First-principles data

* Sn2SiS4 in P21/c: r2SCAN+rVV10 Sn 5s orbital occupancy per atom 1.9, centre of gravity of the occupied Sn 5s states with respect to the top of the valence band -4.98 eV, Sn 5p orbital occupancy per atom 1.6, Si 3p orbital occupancy per atom 2.2, S 3p orbital occupancy per atom 4.6, centre of gravity of the occupied S 3p states with respect to the top of the valence band -2.72 eV
* YMg6Ni6 in Immm: r2SCAN average Bader volume per Y atom 17.0 Å^3, average Bader volume per Mg atom 6.7 Å^3, average Bader volume per Ni atom 23.5 Å^3